Calculated properties

## scandium indium telluride (ScInTe3) (Cmc2_1)
r²SCANh results
calculated band gap: 1.25 eV

## Nb3Se2Te4 (P-6m2)
vdW-DF3-opt2 results
formation energy: -0.54 eV per atom

## H4MnP3NS6 (R3)
DFT (r2SCAN) results
remark: doubtful
electron effective mass: 1.36 electron masses

## intermetallic Pt2NiAgAl8 (P2/m)
EAM (force field) results
bulk modulus: 121 GPa